Simulation summary

We ran PET-MAD-S 1.6 (machine-learned potential) on Ti3PbBa2O9 (#123) (under an applied pressure of 5 GPa) and found that its cell volume per atom is 12.2 Å³/atom.
We ran LDA (VWN) on Sc5N4P (#12) (-0.5% uniaxial deformation along [010]) and found that its theoretical band-gap energy is 0.00 eV.
We ran DFT (PBEsol) on IrPt (R-3m) and found that its density of electronic states g(E) within roughly 0.2 eV on either side of the Fermi level is 1.302 states/eV per atom and its mean carrier speed at the Fermi energy is 4.908 10⁵ m/s.
When Ni2LaBaS6 (#225) (using the CaLaNi2S6 cell parameters) is calculated with r2SCAN meta-GGA, the magnetic moment per atom is 0.00 μB/atom.